Computed values

Formula, Space group, Method, Cell volume per atom [Å³/atom]
monoclinic ScYTe3, "P21/m, No. 11", r²SCAN+rVV10, 32.5
monoclinic NiLi2P2O7, "P21, No. 4", r²SCAN+U, 11.2
Sr2LaNbO6, P21/c, r²SCAN, 15.1
tetragonal GaZnSrGe2, "I-4m2, No. 119", r²SCAN, 21.2
monoclinic Sr2CmRuO6, "P21/c, No. 14", r²SCAN, 14.1
rhombohedral In3PdNa3O8, "R-3m, No. 166", r²SCAN, 12.8
trigonal LuNaTe2, "P-3m1, No. 164", r²SCAN+rVV10, 30.2
Ti6NbRu5, Immm, r²SCAN, 14.8
cubic ZnIrNbMg, "F-43m, No. 216", r²SCAN, 15.6
rhombohedral Ta2Sr3O8, "R-3m, No. 166", r²SCAN, 15.7
BaLaAuTeSe2, Cmcm, r²SCAN+rVV10, 30.8
cubic BiAgBa2, "Fm-3m, No. 225", r²SCAN+rVV10, 36.3